Computed values

According to DFT (r2SCAN), the (100) surface of TiV3 (P4/nmm) (8.9 Å film) has a surface energy of 2.31 J/m2.
At the DFT-PBEsol level, the Al₃PAs₂ (010) surface (Imm2, orthorhombic) (17.9 Å thick film) shows a surface energy of 0.82 J/m2.
At the SCAN+rVV10 level, the AuO (110) surface (P2₁/c, monoclinic) (14.0 Å thick film) (remark: doubtful: it includes the strain energy of another functional's geometry) shows a surface energy of 1.30 J/m2.
At the DFT (r2SCAN) level, the (110) surface of BaAu2Si (I41/amd) (3.8 Å film) shows a surface energy of 0.66 J/m2.
At the DFT-PBEsol level, the (11-20) surface of Au2SnSb (R3m) (4.1 Å film) shows a surface energy of 0.59 J/m2.
At the DFT (LDA) level, the Mg₂LaAs₂ (101̄1) surface (P3̄m1, trigonal) (10.0 Å thick film) (remark: doubtful: it includes the strain energy of another functional's geometry) shows a surface energy of 1.17 J/m2.
According to BEEF-vdW, the Sr₃Al₂Ge₄ (110) surface (C2/m, monoclinic) (15.8 Å thick film) (remark: doubtful: it includes the strain energy of another functional's geometry) has a surface energy of 0.71 J/m2.
According to PET-OMat-S (machine-learned potential), the WIrO₄ (010) surface (Cmmm, orthorhombic) (10.0 Å thick film) has a surface energy of 1.19 J/m2.